Ba2NiFe10Sn2O22 [P-3m1]
functional: DFT-HSE06
theoretical band gap Eg: 2.73 eV

intermetallic ZrPdCu4 [F-43m]
functional: DFT-r2SCAN
wavelength of the dip in reflectivity: 450 nm
dip reflectance: 49 %

palladium antimonide Pd4Sb [Cmmm]
functional: DFT-r2SCAN
volume-normalized absorption cross section of a small nanosphere in water (400–700 nm): 20 μm²/μm³
volume-normalized absorption cross section of a small nanosphere in water (700–1350 nm): 5.4 μm²/μm³

Na3AlSb2 [Ibam]
functional: r²SCAN+rVV10
theoretical smallest same-k valence-to-conduction gap with SOC: 1.19 eV

ordered Sc2Mg0.5Zn0.5Ir [R-3m]
functional: DFT-r2SCAN
electric field gradient Vzz at Mg: -0.25 ×10²¹ V/m²
electric field gradient asymmetry η at the magnesium nucleus: 0.00
magnitude of e²qQ/h at the Mg site: 1.18 MHz
maximum magnesium nuclear quadrupole resonance (NQR) frequency: 0.355 MHz
electric field gradient Vzz at Zn: 0.54 ×10²¹ V/m²
electric field gradient asymmetry η at the zinc nucleus: 0.00

thallium zinc palladium fluoride Tl2ZnPdF6 [P4/mmm]
functional: DFT-r2SCAN
Pd 4d orbital occupancy per atom: 8.3
mean energy of the filled palladium 4d states measured from the valence band edge: -1.75 eV
F 2p orbital occupancy per atom: 5.7
mean energy of the filled fluorine 2p states measured from the valence band edge: -3.86 eV

cesium potassium silver bromide CsK2AgBr4 [Cmcm]
functional: DFT-HSE06
theoretical band gap Eg: 4.32 eV

Ni5Cu [P-6m2]
functional: DFT-r2SCAN
shear modulus G: 82.7 GPa
Young's modulus E: 218 GPa
lateral contraction ratio ν: 0.32
theoretical density: 9.23 g/cm³
bulk modulus B: 202 GPa
universal elastic anisotropy index: 0.44

Ga2Se2S [Cc]
functional: DFT-r2SCAN
energy spacing of the two uppermost valence bands: 0.50 eV

BaLaCrTiO6 [Pmma]
functional: r²SCAN+U
electron effective mass along [010]: 0.64 m0
effective mass of electrons along the crystallographic a axis: 7.5 m0

Mn(N2H4)(SO4) [Pccn]
functional: DFT-r2SCAN
effective mass of electrons along the crystallographic a axis: 24 m0
electron mass parallel to the c-axis: 37 m0
electron effective mass along [010]: 40 m0

V2Pd13 [P-1]
functional: DFT-r2SCAN
remark: metallic, and in good metals electrons carry most of the heat
Pugh's ductility index (B/G): 2.81
longitudinal acoustic velocity: 4.90 km/s
transverse acoustic velocity: 2.41 km/s
average speed of sound: 2.70 km/s
ΘD: 329 K
lower limit of lattice thermal conductivity: 0.90 W/m-K

CrNi4Pt7 [P-1]
functional: DFT-r2SCAN
net spin moment: 0.17 μ_B/atom

Nb4FeSi3 [I4/mcm]
functional: DFT-r2SCAN
site-projected magnetic moment of Fe: 2.64 Bohr magnetons

La3O2F5 [Pnma]
functional: DFT-r2SCAN
bulk modulus: 61 GPa

lanthanum bismuth oxide La2Bi7O14 [P1]
functional: r²SCAN+rVV10
bulk modulus: 43 GPa